According to r2SCAN, the Σ31 (651)[-111] symmetric tilt grain boundary in bcc W (remark: not checked against measurements) has a separation work of 5.09 J/m2.
At the r2SCAN level, asymmetric Σ3 (33-1)/(1 1 13) tilt boundary about [1-10] in face-centred cubic copper (remark: not checked against measurements) shows a separation work of 3.09 J/m2.
According to r2SCAN, the Σ65 (810)[001] symmetric tilt grain boundary in fcc Ir (remark: not checked against measurements) has a separation work of 4.64 J/m2.
According to PBEsol, the (21-33) twin interface in WC with the WC-type structure (remark: not checked against measurements) has a separation work of 5.06 J/m2.